DFT results

When SiC (polytype 3C, space group F-43m, dopant Al, C-site dopant occupancy 6.25%, concentration 3.0×10²¹ cm⁻³) (periodic array of neutral dopants, at the undoped r2SCAN lattice, no spin-orbit coupling) is calculated with LAK on r²SCAN geometries (remark: not checked against measurements; its carriers are neither clearly free nor bound; the valence band edge is ill-defined), the calculated mean energy of the second-lowest majority-spin impurity band in the gap (above the valence band edge) is 1.09 eV, the calculated bottom of the second-lowest majority-spin impurity band in the gap (above the valence band edge) is 0.74 eV, the calculated top of the second-lowest majority-spin impurity band in the gap (above the valence band edge) is 1.43 eV, the filling of the second-lowest majority-spin impurity band in the gap is 99 %, the share on Al of the second-lowest majority-spin impurity band in the gap is 20 % and the projected weight on the aluminum dopant's neighbours of the second-lowest majority-spin impurity band in the band gap is 30 %.

When 3C-SiC (space group F-43m) with 1.56% of the C atoms replaced by Ga (7.6×10²⁰ cm⁻³) (periodic array of neutral dopants, at the undoped r2SCAN lattice, no spin-orbit coupling) is calculated with DFT (r2SCAN) (remark: not checked against measurements), the calculated mean energy of the second-lowest majority-spin impurity band in the gap (above the valence band edge) is 0.99 eV, the calculated bottom of the second-lowest majority-spin impurity band in the gap (above the valence band edge) is 0.83 eV, the calculated top of the second-lowest majority-spin impurity band in the gap (above the valence band edge) is 1.14 eV, the filling of the second-lowest majority-spin impurity band in the gap is 100 %, the share on Ga of the second-lowest majority-spin impurity band in the gap is 29 % and the projected weight on the gallium dopant's neighbours of the second-lowest majority-spin impurity band in the band gap is 23 %.

When SnO2 (P42/mnm) with Mo on 2.08% of the Sn sites (5.7×10²⁰ cm⁻³) (periodic array of neutral dopants, at the undoped r2SCAN lattice, no spin-orbit coupling) is calculated with TASK on r²SCAN geometries (remark: not checked against measurements), the calculated mean energy of the second-lowest majority-spin impurity band in the gap (above the valence band edge) is 2.53 eV, the calculated bottom of the second-lowest majority-spin impurity band in the gap (above the valence band edge) is 2.53 eV, the calculated top of the second-lowest majority-spin impurity band in the gap (above the valence band edge) is 2.54 eV, the filling of the second-lowest majority-spin impurity band in the gap is 99 %, the share on Mo of the second-lowest majority-spin impurity band in the gap is 72 % and the projected weight on the molybdenum dopant's neighbours of the second-lowest majority-spin impurity band in the band gap is 19 %.

When 4H-SiC (P63mc) with Sb on 6.25% of the C sites (3.0×10²¹ cm⁻³) (periodic array of neutral dopants, site beside 4 Si (hexagonal), at the undoped r2SCAN lattice, site symmetry 3m, no spin-orbit coupling) is calculated with HSE06 on r²SCAN geometries (remark: not checked against measurements; another form is close in energy, and other methods may prefer it; the valence band edge is ill-defined), the calculated mean energy of the second-lowest majority-spin impurity band in the gap (above the valence band edge) is 1.12 eV, the calculated bottom of the second-lowest majority-spin impurity band in the gap (above the valence band edge) is 0.020 eV, the calculated top of the second-lowest majority-spin impurity band in the gap (above the valence band edge) is 1.92 eV, the filling of the second-lowest majority-spin impurity band in the gap is 100 %, the share on Sb of the second-lowest majority-spin impurity band in the gap is 45 % and the projected weight on the antimony dopant's neighbours of the second-lowest majority-spin impurity band in the band gap is 19 %.

We ran DFT (r2SCAN) on the monoclinic β polymorph of Ga₂O₃ (C2/m) with Ga-site Mo doping (site fraction 4.17%, dopant density 1.6×10²¹/cm³) (periodic array of neutral dopants, site beside 6 O, at the undoped r2SCAN lattice, no spin-orbit coupling) (remark: not checked against measurements) and found that its calculated mean energy of the second-lowest majority-spin impurity band in the gap (above the valence band edge) is 2.71 eV, its calculated bottom of the second-lowest majority-spin impurity band in the gap (above the valence band edge) is 2.63 eV, its calculated top of the second-lowest majority-spin impurity band in the gap (above the valence band edge) is 2.77 eV, its filling of the second-lowest majority-spin impurity band in the gap is 100 %, its share on Mo of the second-lowest majority-spin impurity band in the gap is 79 % and its projected weight on the molybdenum dopant's neighbours of the second-lowest majority-spin impurity band in the band gap is 14 %.

When 3C-SiC (F-43m) with In on 1.56% of the C sites (7.6×10²⁰ cm⁻³) (periodic array of neutral dopants, at the undoped r2SCAN lattice, no spin-orbit coupling) is calculated with TASK on r²SCAN geometries (remark: not checked against measurements), the calculated mean energy of the second-lowest majority-spin impurity band in the gap (above the valence band edge) is 1.59 eV, the calculated bottom of the second-lowest majority-spin impurity band in the gap (above the valence band edge) is 1.42 eV, the calculated top of the second-lowest majority-spin impurity band in the gap (above the valence band edge) is 1.77 eV, the filling of the second-lowest majority-spin impurity band in the gap is 100 %, the share on In of the second-lowest majority-spin impurity band in the gap is 31 % and the projected weight on the indium dopant's neighbours of the second-lowest majority-spin impurity band in the band gap is 24 %.

When SiC (polytype 3C, space group F-43m, dopant In, C-site dopant occupancy 3.12%, concentration 1.5×10²¹ cm⁻³) (periodic array of neutral dopants, at the undoped r2SCAN lattice, no spin-orbit coupling) is calculated with DFT (r2SCAN) (remark: not checked against measurements), the calculated mean energy of the second-lowest majority-spin impurity band in the gap (above the valence band edge) is 1.61 eV, the calculated bottom of the second-lowest majority-spin impurity band in the gap (above the valence band edge) is 1.48 eV, the calculated top of the second-lowest majority-spin impurity band in the gap (above the valence band edge) is 1.83 eV, the filling of the second-lowest majority-spin impurity band in the gap is 100 %, the share on In of the second-lowest majority-spin impurity band in the gap is 31 % and the projected weight on the indium dopant's neighbours of the second-lowest majority-spin impurity band in the band gap is 24 %.